Simulation summary

[r2SCAN+D4] Ga₄TeSeS₂ (space group P3m1, No. 156): mean atomic volume = 24 Å^3/atom